Simulation summary

1. thortveitite-type Mg2As2O7 (1 1 0), film thickness 15.5 Å: PBE (remark: doubtful: the cells may differ in a second way, such as a distortion that only some of them made, so their differences needn't come from the stated change) theoretical smallest direct gap 3.128 eV